Simulation summary

PBE0-D3(BJ) gives the gas-phase reaction Mg(SMe)2 → Mg(SMe) + SMe (remark: not checked against measurements) a bond dissociation enthalpy at 298 K of 293.9 kJ/mol and a molar reaction entropy Δ_rS_m at 298 K and 1 bar of 150 J/(mol K).
CCSD(T)//PBE0-D3(BJ) predicts that the gas-phase reaction SnH2Br2 → SnH2Br + Br has a bond dissociation enthalpy at 298 K of 323.8 kJ/mol.
PBE0-D3(BJ) gives the gas-phase reaction TaMeCl4 → TaCl4 + Me a bond dissociation enthalpy at 298 K of 224.0 kJ/mol and a molar reaction entropy Δ_rS_m at 298 K and 1 bar of 158 J/(mol K).
r2SCAN-D4//PBE0-D3(BJ) gives the gas-phase reaction Zn(OAc)2 → Zn(OAc) + OAc (remark: not checked against measurements) a bond dissociation enthalpy at 298 K of 397.7 kJ/mol.
ωB97M(2)//PBE0-D3(BJ) predicts that the gas-phase reaction SnCl4(NH2Me) → SnCl4 + MeNH2 (remark: not checked against measurements) has a bond dissociation enthalpy at 298 K of 77.9 kJ/mol.
r2SCAN-D4//PBE0-D3(BJ) gives the gas-phase reaction Li(iPrCp) → Li + iPrCp (remark: not checked against measurements) a bond dissociation enthalpy at 298 K of 326.1 kJ/mol.
PBE0-D3(BJ) gives the gas-phase reaction Ti(iBu)(NMe2)3 → Ti(NMe2)3 + iBu a bond dissociation enthalpy at 298 K of 247.3 kJ/mol and a molar reaction entropy Δ_rS_m at 298 K and 1 bar of 201 J/(mol K).
CCSD(T)//PBE0-D3(BJ) gives the gas-phase reaction Cu(nacnac)(PH3) → Cu(nacnac) + PH3 (nacnac: N,N'-dimethyl-2,4-pentanediiminato) a bond dissociation enthalpy at 298 K of 99.8 kJ/mol.
ωB97M-V//PBE0-D3(BJ) gives the gas-phase reaction GeMe3(O2CH) → GeMe3 + O2CH (remark: not checked against measurements) a bond dissociation enthalpy at 298 K of 445.8 kJ/mol, a reaction Gibbs free energy at 298 K and 1 bar of 394 kJ/mol, a reaction Gibbs free energy at 500 K and 1 bar of 357 kJ/mol and a reaction Gibbs free energy at 700 K and 1 bar of 321 kJ/mol.
ωB97M-V//PBE0-D3(BJ) gives the gas-phase reaction Pt(nacnac)2 → Pt(nacnac) + nacnac (nacnac: N,N'-dimethyl-2,4-pentanediiminato) (remark: not checked against measurements) a bond dissociation enthalpy at 298 K of 404.8 kJ/mol, a reaction Gibbs free energy at 298 K and 1 bar of 322 kJ/mol, a reaction Gibbs free energy at 500 K and 1 bar of 266 kJ/mol and a reaction Gibbs free energy at 700 K and 1 bar of 212 kJ/mol.
r2SCAN-D4//PBE0-D3(BJ) gives the gas-phase reaction GeMe3(OMe) → GeMe2(OMe) + Me a bond dissociation enthalpy at 298 K of 306.6 kJ/mol.
PBE0-D3(BJ) gives the gas-phase reaction MoCl5(OMe2) → MoCl5 + Me2O (remark: this method missed its lab check) a bond dissociation enthalpy at 298 K of 56.6 kJ/mol and a molar reaction entropy Δ_rS_m at 298 K and 1 bar of 152 J/(mol K).